Simulation summary

Calculations on NaMn3Te4 in #166 with r2SCAN meta-GGA yield a mean atomic volume of 25.9 Å3/atom.
With r2SCAN meta-GGA, we obtain for YGa(BO3)2 in #148 a G of 79 GPa and an E-modulus of 205 GPa.
Calculations on V3Re2Ru2Al in #166 with r2SCAN meta-GGA yield a total magnetic moment per atom of 0.00 μB/atom.
With DFT (PBE), we obtain for Co2Hf5O12 in #12 a calculated band gap E_g of 0.87 eV.